1. ordered PbGe₂.₅Si₂.₅ in P3m1, no. 156, V_Ge⁰ defect (site 3 of 5), 36-atom cell: LDA density of electronic states g(E) within roughly 0.4 eV on either side of the Fermi level 0.197 states/eV per atom
2. AuSn2In2 in C2: LDA density of electronic states g(E) within roughly 0.4 eV on either side of the Fermi level 0.413 states/eV per atom